Within r2SCAN+rVV10, a single Sn adatom at an A step (with a square microfacet) of Zn(0001) is found to have a nearest-neighbor Zn distance at the step foot of 2.76 Å, a q_Bader at the step foot of 0.08 e and an absolute Hirshfeld spin magnetic moment at the base of the step of 0.00 μ_B.